Calculated properties

AlB2-type NbB$_2$ (P6/mmm), +4.5% shear strain between [11-20] and [0001] / HSE06 hybrid DFT / computed band-gap energy: 0.00 eV [measured: unstrained NbB2 (AlB2 type, P6/mmm): band gap 0 eV (a metal, no gap)]
rhombohedral Cd$_6$ZnS$_2$Se$_5$ (R3m), -1.2% biaxial strain in the (0001) plane / HSE06 hybrid DFT / computed band-gap energy: 1.59 eV
FeBi2 (I4/mcm), spins parallel / DFT-LDA / computed band-gap energy: 0.00 eV
Pb4HgS5 (R-3m) / HSE06 hybrid DFT / computed band-gap energy: 1.02 eV
tetragonal LuB$_2$C$_2$ (P4/mbm) / revTPSS / computed band-gap energy: 0.00 eV [measured: LuB2C2 (phase not stated): band gap 0 eV (a metal, no gap)]
Ag2CuAl3 (P4/mmm) / DFT (PBEsol) / computed band-gap energy: 0.00 eV
VPSe (Immm), +0.75% biaxial strain in the (001) plane / r2SCAN meta-GGA / computed band-gap energy: 0.00 eV
C4H5N3O2 (P1), at 4 GPa / sX-LDA / computed band-gap energy: 2.42 eV
orthorhombic BaZn (Pnma) / HSE06 hybrid DFT / computed band-gap energy: 0.00 eV
BiSb3S3 (R-3m) / HSE06+D3(BJ) / computed band-gap energy: 0.00 eV
C4H10O (P1), at 6 GPa / optB88-vdW / computed band-gap energy: 6.40 eV
trigonal Mg$_2$BeCd$_3$S$_6$ (P3m1) / HSE06 hybrid DFT / computed band-gap energy: 2.63 eV
Mo3Ru4Co (Cmm2) / vdW-DF / computed band-gap energy: 0.00 eV
tetragonal CuIn$_2$AsSe$_2$ (I-4m2) / HSE06 hybrid DFT / computed band-gap energy: 0.54 eV
trigonal GeSi$_5$ (P-3m1), -1% uniaxial strain along [0001] / GLLB-SC / computed band-gap energy: 0.72 eV
AuZnInSe3 (P1) / PBEsol+D3(BJ) / computed band-gap energy: 0.00 eV